gaseous RuCl4
functional: PW6B95-D3(BJ)//ωB97X-D3(BJ)
remark: a ground state's spin is unsure
energy of the quintet relative to the singlet: 20.9 kJ/mol
singlet–triplet energy difference (triplet minus singlet): 28.4 kJ/mol